Compound	Symmetry	Theory	Result
Rb₂P₃	Fmmm, no. 69	r2SCAN+rVV10 shifted to the HSE06 gap	n (E ∥ a, λ = 589 nm) 3.40; refractive index nb at 589 nm 2.30; refractive index nc at 589 nm 3.87
Zn3SiAs4	Pmn21	DFT-r2SCAN	N(EF) 0.46 per eV per atom